We ran DFT (r2SCAN) on Hf3CoIrCuInSb2 (P3m1) and found that its net magnetization is 0.00 μB/atom. We ran DFT (r2SCAN) on the (11-21) face of DyRhIn (P-62m) (remark: on the RhIn side of (11−21), nearest to Rh) and found that its dissociative chemisorption energy of CH4 with fragments on neighbouring sites at the r²SCAN level is 0.45 eV. When TlLaO3 (Pnma) is calculated with DFT (r2SCAN), the average volume per atom is 15.2 Å³ per atom. When α-HfNBr is calculated with hybrid DFT (HSE06), the computed bandgap is 3.22 eV. When ScAl3C3 (P6_3/mmc) is calculated with DFT (r2SCAN), the D_calc is 3.32 g/cc and the cohesive energy is 5.87 eV atom⁻¹. When the (201) face of CaMgCu2Al2 (Cmmm) is calculated with DFT-PBEsol, the surface formation energy is 1.08 J m-2. When BiSb3S6 (Pmc2_1) is calculated with r2SCAN+rVV10, the Eb (hydrogenic acceptor) is 4.8 meV, the hydrogenic acceptor radius is 26.8 Å, the ionisation energy of a hydrogen-like donor is 1.8 meV, the orbit radius of a donor electron in the hydrogenic model is 65.2 Å and the static dielectric constant for point-charge screening is 60.8. When 3R-CuGaO2 is calculated with DFT (r2SCAN), the ε_elec from r2SCAN is 5.46. We ran DFT (r2SCAN) on Ni4ZnGa3 (Im-3m) and found that its compression modulus is 176 GPa. When CaCu7Mn4AlGe3Se16 (P1) is calculated with hybrid DFT (HSE06), the D_calc is 4.88 g/cc and the E_compound − E_competing phases is 37 meV/atom. We ran PBEsol against the same mixture relaxed again on Pb2Sc5Zr2N6 (P6_3/mmc) (compare: mixture) and found that its ΔE vs. competing-phase mixture (PBEsol) is 67 meV/atom. We ran DFT (r2SCAN) on GdMg11FeSi11O36 (Pm) (remark: the magnetic order is undecided) and found that its min(E_non-FM) − EFM is -10 meV per magnetic atom. When MgNb2O6 (P-3) is calculated with DFT (r2SCAN), the net magnetization is 0.00 μB/atom. We ran DFT (r2SCAN) on pyrite-type PbO2 and found that its shear modulus G is 65 GPa and its E is 172 GPa. We ran DFT (r2SCAN) on Ni5Si (Cmmm) and found that its shear modulus G is 99 GPa and its E is 259 GPa. We ran r2SCAN+rVV10 on ScAlO3 perovskite (Pnma) and found that its heat of formation is -3.64 eV atom⁻¹.